{"compound": "monoclinic gallium oxide", "system": "Br substitutional on O (Br_O), threefold-coordinated O site with two octahedral Ga neighbors, charge state +1, free-carrier scattering neglected, defect concentration 1×10²⁰ cm⁻³, 300 K, RTA", "method": "r2SCAN + T-matrix and Boltzmann transport", "remark": "this method missed its lab check on dopants that give free carriers; the defect's scattering is probably a little low", "phonon frequency (below which 50% of the heat is carried) [THz]": 2.0, "phonon mean free path (below which 50% of the heat is carried) [nm]": 78}
{"compound": "rutile germanium dioxide", "space_group": "P42/mnm", "system": "H interstitial (H_i), charge state +1, free-carrier scattering neglected, defect concentration 1 × 10²⁰ cm⁻³, T = 300 K, RTA", "method": "HSE06 (partly with r2SCAN force constants) + T-matrix and Boltzmann transport", "remark": "the same calculation in r2SCAN missed its lab check on dopants that give free carriers; the defect's scattering is probably a little low", "phonon frequency (below which 50% of the heat is carried) [THz]": 3.9, "phonon mean free path (below which 50% of the heat is carried) [nm]": 71}
{"compound": "wurtzite beryllium oxide", "system": "B interstitial (B_i), charge state +3, free-carrier scattering neglected, defect concentration 1 × 10²⁰ cm⁻³, T = 300 K, RTA", "method": "HSE06 (partly with r2SCAN force constants) + T-matrix and Boltzmann transport", "remark": "the same calculation in r2SCAN missed its lab check on dopants that give free carriers; the defect's scattering is probably a little low", "phonon frequency (below which 50% of the heat is carried) [THz]": 6.4, "phonon mean free path (below which 50% of the heat is carried) [nm]": 65}
{"compound": "indium gallium zinc oxide", "space_group": "R3m", "system": "Pt substitutional on Ga (Pt_Ga), ordered model, q = -1, Pt relaxed off-site, without phonon–carrier scattering, n_def = 1×10²⁰ cm⁻³, T = 300 K, BTE-RTA", "method": "PBEsol (partly with r2SCAN force constants) + T-matrix and Boltzmann transport", "remark": "the same calculation in r2SCAN missed its lab check on dopants that give free carriers; the defect's scattering is probably a little low; the real, disordered material conducts heat much less well", "phonon frequency (below which 50% of the heat is carried) [THz]": 1.2, "phonon mean free path (below which 50% of the heat is carried) [nm]": 240}
{"compound": "indium arsenide", "system": "Co substitutional on In (Co_In), defect charge -1, spin moment 3 μB, concentration 1·10²⁰ cm⁻³, RTA solution at T = 300 K, neglecting scattering by free electrons and holes", "method": "r2SCAN + T-matrix and Boltzmann transport", "remark": "this method missed its lab check on dopants that give free carriers; the defect's scattering is probably a little low; leaves out scattering by the defect's spin or reorientation; the host's gap nearly or wholly closes in this functional", "phonon frequency (below which 50% of the heat is carried) [THz]": 1.0, "phonon mean free path (below which 50% of the heat is carried) [nm]": 390}
{"compound": "indium nitride", "system": "As substitutional on N (As_N), defect charge q = 0, n_def = 1 × 10^20 cm^-3, T = 300 K, RTA solution", "method": "PBEsol (partly with r2SCAN force constants) + T-matrix and Boltzmann transport", "remark": "the same calculation in r2SCAN missed its lab check; the host's gap nearly or wholly closes in this functional", "phonon frequency (below which 50% of the heat is carried) [THz]": 2.5, "phonon mean free path (below which 50% of the heat is carried) [nm]": 190}
{"compound": "4H-silicon carbide", "space_group": "P63mc", "system": "Ti interstitial (Ti_i), 4H, q = +2, S = 2/2, phonon–free-carrier scattering neglected, nd = 1×10²⁰ cm⁻³, T = 300 K, relaxation-time approximation", "method": "HSE06 (partly with r2SCAN force constants) + T-matrix and Boltzmann transport", "remark": "the same calculation in r2SCAN missed its lab check on dopants that give free carriers; the defect's scattering is probably a little low; leaves out scattering by the defect's spin or reorientation; from a small supercell, whose images affect the defect strongly", "phonon frequency (below which 50% of the heat is carried) [THz]": 3.0, "phonon mean free path (below which 50% of the heat is carried) [nm]": 1300}